Calculated properties

PBE run on delta-MoN (P63mc) finished: near-Fermi-level density of states (DOS, window half-width ≈ 0.4 eV) = 0.403 states/eV per atom
PBEsol run on InAlSb2 (I-42d) finished: lattice parameter a = 6.339 angstrom, unit-cell edge length c = 12.66 angstrom